DFT results

Task: estimate the HSE result for NaLi10Ca4NbSi4S20 (I222).
Answer: calculated least direct gap 2.63 eV and calculated band gap with spin-orbit coupling 2.47 eV

Q: What does r²SCAN give for rhombohedral AlGaSr2 (R3m)?
A: The magnetic moment is 0.0 μB per atom.

Q: What does r2SCAN+U+rVV10 give for monoclinic Al3CuSi2O9 (Cm)?
A: The barrier to sliding is 2.02 meV/Å² and the barrier to sliding, at the harder gap if there are two is 2.02 meV/Å².

Q: What does r2SCAN+U give for monoclinic W8Cu8PbBa15O48 (Pm)?
A: The density is 7.73 g/cm³ and the energy above competing phases is 14 meV/atom.

Q: What does r²SCAN give for orthorhombic HgAlSiO5H (Pnma)?
A: The density is 6.34 g/cm³, the energy above competing phases is 41 meV/atom and the cohesive energy is 4.97 eV/atom.

Task: estimate the r2SCAN+D4 result for trigonal GaSiTe (P-3m1).
Answer: formation energy -0.3 eV per atom

Task: estimate the r²SCAN result for a (001) slab of tetragonal Ni2MgAs2 (I4/mmm) (without spin polarization).
Answer: surface energy 0.3 J/m²

Task: estimate the r²SCAN result for cubic RuZr2Sb2 (F-43m).
Answer: formation energy -0.7 eV per atom

Q: What does HSE give for orthorhombic YNdN2 (Pna21) (remark: 4f levels left out)?
A: The calculated band gap is 2.0 eV.

Task: estimate the r2SCAN+rVV10 result for monoclinic SnLa3LiTe3 (Cc).
Answer: shear modulus 28 GPa and Young's modulus 70 GPa

Task: estimate the GGA-PBEsol result for monoclinic Mo4W5Ta3 (C2/m).
Answer: formation energy -0.1 eV per atom

Task: estimate the r²SCAN result for the (21-30) surface of CoAl3 (P63/mmc) (no spin).
Answer: surface energy 1.6 J/m²

Task: estimate the r2SCAN+rVV10 result for KCu2GeSe4 (I-42m).
Answer: shear modulus 17 GPa and Young's modulus 45 GPa

Q: What does r2SCAN+rVV10 give for cubic Bi3Ba (Pm-3m)?
A: The magnetic moment is 0.0 μB per atom.

Q: What does HSE give for orthorhombic ZnSiN2 (Pna21)?
A: The calculated band gap is 4.9 eV.

Q: What does r²SCAN give for hydrogen in an interstitial position in hexagonal TaTiN2 (P63/mmc)?
A: The binding energy of one added H atom is -1.45 eV, the volume that one added H atom takes up is 3.1 Å³ and the change of the cell's net moment with one H atom added is -0.59 μB.

Task: estimate the r2SCAN+rVV10 result for rhombohedral Lu2CaTe4 (R-3m).
Answer: bulk modulus 30 GPa

Task: estimate the r2SCAN+rVV10 result for a (111) slab of monoclinic LuGdRb2O4 (P2/m).
Answer: surface energy 0.7 J/m²

Q: What does r²SCAN give for monoclinic Pd4IrSb5 (C2/c)?
A: The magnetic moment is 0.0 μB per atom.

Q: What does r²SCAN give for tetragonal Ba6In2O10 (I4/m)?
A: The shear modulus is 26 GPa and the Young's modulus is 69 GPa.

Q: What does r²SCAN give for the (0001) surface of CsC8 (P63/mmc) (remark: perhaps lowered by a distortion)?
A: The surface energy is 0.2 J/m².

Q: What does r²SCAN give for a (001) slab of monoclinic TiSc2O5 (P21/c)?
A: The surface energy is 1.0 J/m².

Task: estimate the r²SCAN result for tetragonal Ga5V2 (P4/mbm).
Answer: bulk modulus 107 GPa

Q: What does r²SCAN give for tetragonal PdLaSbO (P4/nmm)?
A: The formation energy is -2.0 eV per atom.

Task: estimate the r²SCAN result for cubic Al8Co16Mn7Y (Fm-3m).
Answer: magnetic moment 0.0 μB per atom

Q: What does r²SCAN give for hexagonal SnAuEr (P63mc)?
A: The bulk modulus is 89 GPa.

Q: What does r2SCAN+U give for triclinic Ti8O15 (P-1)?
A: The formation energy is -3.3 eV per atom.
Experiment gives Ti8O15 (P-1) a formation enthalpy of -7105 kJ/mol (298 K).

Task: estimate the RPBE result for a (010) slab of orthorhombic Al20Ga3Nb5Hf2 (Cmmm) (slab: large).
Answer: adsorption energy of H by RPBE -0.03 eV, adsorption energy of N by RPBE -1.05 eV and adsorption energy of H less that of N by RPBE 1.02 eV

Q: What does r2SCAN+rVV10 give for orthorhombic In2KCsF6 (Pmn21)?
A: The density is 4.44 g/cm³, the energy above competing phases is 54 meV/atom and the cohesive energy is 4.00 eV/atom.

Q: What does a calculation of effective masses (r2SCAN on HSE06's structure, without spin-orbit coupling) give for wurtzite BeSe (P63mc)?
A: The electron mass in the lightest direction is 0.29 mₑ, the electron mass in the heaviest direction is 0.48 mₑ, the density-of-states mass of the electrons is 0.67 mₑ, the electrons' distance to the next band at their edge is 4.82 eV, the electrons' least distance to the next band, among the states near their edge is 3.85 eV and the distance from the electrons' edge to the other spin's is 0.00 eV.

Task: estimate the r2SCAN+U ΔSCF, scaled to measurement result for tetragonal AlSr2Si2O6N (P-421m).
Answer: estimated energy of Ce³⁺'s lowest 4f-5d absorption 3.74 eV

Q: What does r²SCAN give for Mg2Be3(PO4)3(OH) (Ccc2)?
A: The formation energy is -2.6 eV per atom.